First-principles data

Zn3Se2Te [Imm2] was studied in LC-ωPBE, where its calculated smallest direct gap equals 6.692 eV.

Experimentally, unstrained InGaO3 (β-Ga2O3 type, C2/m) has a band gap of 3.3 eV (approximate). InGaO₃ II (-0.75% uniaxial strain along [11-20]) was studied in r2SCAN, where its calculated smallest direct gap equals 2.479 eV.